DFT results

1. amorphous InGaZnO4 with surface OH, after rearrangement, recoil ejection of H from the surface, outward normal impulse on an outermost hydrogen atom bound to 1 surface oxygen atom, 1.16 nm² simulation cell at 0 K: RPBE on r2SCAN geometries (remark: not checked against measurements; a learned potential made the glass) single-point removal energy of neutral H with no geometry optimization 4.94 eV
2. rearranged form of amorphous SiO2 with OH, then modified (added HF: 4.1 per nm²), recoil ejection of SiF2(OH) from the surface, kick along the outward normal to the group SiF2(OH) as a whole, which has 1 Si-O bond to the surface and whose Si lies 2.76 Å below the highest atom, 1.45 nm² cell at 0 K: RPBE on r2SCAN geometries (remark: not checked against measurements; a learned potential made the glass) single-point removal energy of neutral SiF2(OH) with no geometry optimization 6.27 eV
3. reconstructed clean monoclinic HfO2(001) after O → 2 Cl replacement at a density of 2.8 per nm², recoil ejection of Hf from the surface, outward normal recoil of Hf (4 Hf-O, 2 Hf-Cl surface bonds, depth 3.39 Å below the top atom), cell area 1.06 nm², 0 K: r2SCAN+rVV10 on r2SCAN geometries (remark: not checked against measurements) single-point removal energy of neutral Hf with no geometry optimization 24.15 eV
4. clean Cu(111) + 13.7 H/nm², recoil ejection of CuH from the surface, CuH kicked as a unit along the outward surface normal, shared ligands included, bound by 9 Cu-Cu, 2 Cu-H and 2 H-Cu bonds, Cu 0.79 Å below the topmost atom, 0.66 nm² supercell, T = 0 K: RPBE on r2SCAN geometries (remark: the same calculation in r2SCAN missed its lab check on differences between elements' cohesive energies) single-point removal energy of neutral CuH with no geometry optimization 3.78 eV
5. GaN (0001) bearing three Cl atoms for each four Ga atoms of the top layer, recoil ejection of GaCl from the surface, Ga at z_top − 2.12 Å (z_top = highest atom), GaCl kicked as one unit along the outward normal with its shared ligands, bonded to the surface via 3 Ga-N, 1 Ga-Cl and 1 Cl-Ga, A = 1.05 nm², T = 0 K: PBEsol on r2SCAN geometries (remark: not checked against measurements) single-point removal energy of neutral GaCl with no geometry optimization 7.73 eV
6. initially bare Al(111), then modified (added Br: 4.8 per nm²), recoil ejection of AlBr from the surface, kick along the outward normal to the group AlBr as a whole with ligands that it shared with its neighbours, which has 7 Al-Al and 1 Br-Al bonds to the surface and whose Al lies 3.38 Å below the highest atom, 0.83 nm² cell at 0 K: r2SCAN+rVV10 on r2SCAN geometries (remark: the same calculation in r2SCAN missed its lab check on differences between elements' cohesive energies) single-point removal energy of neutral AlBr with no geometry optimization 3.17 eV
7. (100) germanium substrate, originally bare with buckled dimers in a p(2×2) pattern, that has taken up 3.1 × 10¹⁴ O atoms cm⁻², recoil ejection of O from the surface, PKA: O with 2 O–Ge bonds to the surface, depth from topmost atom: 0.13 Å, direction: outward normal, cell: 1.28 nm², temperature: 0 K: RPBE on r2SCAN geometries (remark: the same calculation in r2SCAN missed its lab check on differences between elements' cohesive energies) single-point removal energy of neutral O with no geometry optimization 6.33 eV
8. AlN(0001) surface with NH2 on 75 % of the outermost Al atoms and NH3 on the remaining 25 %, recoil ejection of Al(NH3) from the surface, whole Al(NH3) group kicked along the outward surface normal, 3 Al–N bonds to the surface, group's Al atom 2.54 Å below the topmost atom, 1.00 nm² cell, 0 K: r²SCAN (remark: not checked against measurements) single-point removal energy of neutral Al(NH3) with no geometry optimization 14.05 eV
9. amorphous Al2O3 with surface OH, after rearrangement, recoil ejection of OH from the surface, recoil group: whole OH, direction: outward normal, surface attachment: 1 O-Al bond, depth of group's O below highest atom: 0.41 Å, cell: 1.11 nm², temperature: 0 K: HSE06 on r2SCAN geometries (remark: not checked against measurements; a learned potential made the glass) single-point removal energy of neutral OH with no geometry optimization 6.12 eV
10. fluorinated bixbyite In2O3(111), with 10.1 F per nm², recoil ejection of O from the surface, PKA: O with 4 O–In bonds to the surface, depth from topmost atom: 2.36 Å, direction: outward normal, cell: 1.78 nm², temperature: 0 K: RPBE on r2SCAN geometries (remark: not checked against measurements) single-point removal energy of neutral O with no geometry optimization 5.93 eV
11. Ru(0001), with a full layer of H in fcc hollows, recoil ejection of Ru from the surface, out-of-plane outward kick to Ru, surface bonds 9 Ru-Ru and 3 Ru-H, 1.04 Å below the highest atom, 1.01 nm² cell, T 0 K: PBEsol on r2SCAN geometries (remark: the same calculation in r2SCAN missed its lab check on differences between elements' cohesive energies) single-point removal energy of neutral Ru with no geometry optimization 9.98 eV
12. Si0.5Ge0.5(100)-(2 × 1) with singly H-capped dimer atoms and 13.1 × 10¹⁴ cm⁻² of added O, recoil ejection of OH from the surface, recoil group: whole OH, direction: outward normal, surface attachment: 1 O-Si bond, depth of group's O below highest atom: 0.26 Å, cell: 1.22 nm², temperature: 0 K: PBEsol on r2SCAN geometries (remark: not checked against measurements) single-point removal energy of neutral OH with no geometry optimization 6.14 eV
13. clean W(110) + 1.2 F/nm², recoil ejection of WF from the surface, kick along the outward normal to the group WF as a whole with ligands that it shared with its neighbours, which has 10 W-W and 1 F-W bonds to the surface and whose W lies 1.62 Å below the highest atom, 0.85 nm² cell at 0 K: r²SCAN (remark: this method missed its lab check on differences between elements' cohesive energies) single-point removal energy of neutral WF with no geometry optimization 10.25 eV
14. Si(111), with one H on each top Si atom, then modified (added H: 5.2 per nm²), recoil ejection of H from the surface, kick along the outward normal to the H atom, which has 1 H-Si bond to the surface and is outermost, 1.15 nm² cell at 0 K: r2SCAN+rVV10 on r2SCAN geometries (remark: the same calculation in r2SCAN missed its lab check on differences between elements' cohesive energies) single-point removal energy of neutral H with no geometry optimization 3.83 eV
15. pristine InP(110), recoil ejection of In from the surface, kick 25° from the outward normal at a random open azimuth to the In atom with 3 In-P bonds to the surface, 0.64 Å below the highest atom, 1.47 nm² cell at 0 K: PBEsol on r2SCAN geometries (remark: not checked against measurements) single-point removal energy of neutral In with no geometry optimization 6.35 eV
16. (-111) surface of monoclinic ZrO2, originally clean, then Cl-substituted (O replaced by 2 Cl, 0.8 per nm²), recoil ejection of Cl from the surface, PKA: Cl with 2 Cl–Zr bonds to the surface, depth from topmost atom: 0.16 Å, direction: outward normal, cell: 1.33 nm², temperature: 0 K: HSE06 on r2SCAN geometries (remark: not checked against measurements) single-point removal energy of neutral Cl with no geometry optimization 5.40 eV
17. clean Mo(110) + 3.6 H/nm², recoil ejection of H from the surface, outermost H atom with 3 H-Mo bonds to the surface, recoil along the outward surface normal, 0.84 nm² cell, 0 K: PBEsol on r2SCAN geometries (remark: the same calculation in r2SCAN missed its lab check on differences between elements' cohesive energies) single-point removal energy of neutral H with no geometry optimization 3.28 eV
18. initially clean TiN(100) with 16.8 Cl atoms added per nm², recoil ejection of TiCl3 from the surface, whole TiCl3 group kicked along the outward surface normal, 3 Ti–Cl bonds to the surface, group's Ti atom 1.69 Å below the topmost atom, 0.71 nm² cell, 0 K: RPBE on r2SCAN geometries (remark: not checked against measurements) single-point removal energy of neutral TiCl3 with no geometry optimization 1.72 eV
19. clean MgO(100) after replacing O with 2 F at 11.4 nm⁻², recoil ejection of MgF from the surface, outward normal recoil on the MgF moiety as a whole, bridging ligands shared with neighbours included, surface coordination 4 Mg-F/1 F-Mg, Mg 0.45 Å down from the highest atom, 1.41 nm² surface cell, 0 K: RPBE on r2SCAN geometries (remark: not checked against measurements) single-point removal energy of neutral MgF with no geometry optimization 8.98 eV
20. amorphous Si2N2O with 1.7 NH2, 3.4 OH and 3.4 NH per nm², recoil ejection of NH from the surface, kick along the outward normal to the group NH as a whole, which has 2 N-Si bonds to the surface and whose N lies 1.94 Å below the highest atom, 1.18 nm² cell at 0 K: r2SCAN+rVV10 on r2SCAN geometries (remark: not checked against measurements; a learned potential made the glass) single-point removal energy of neutral NH with no geometry optimization 7.50 eV
21. rearranged form of bare β-Ga2O3(010), then modified (O replaced by 2 Cl: 2.9 per nm²), recoil ejection of Cl from the surface, kick along the outward normal to the Cl atom, which has 1 Cl-Ga bond to the surface and is outermost, 1.37 nm² cell at 0 K: PBEsol on r2SCAN geometries (remark: not checked against measurements) single-point removal energy of neutral Cl with no geometry optimization 4.29 eV
22. initially bare cubic TaN(100), then modified (added O: 7.8 per nm²), recoil ejection of O from the surface, outermost O atom with 2 O-Ta bonds to the surface, recoil along the outward surface normal, 0.77 nm² cell, 0 K: PBEsol on r2SCAN geometries (remark: not checked against measurements; may be of another electronic state than r2SCAN's) single-point removal energy of neutral O with no geometry optimization 9.85 eV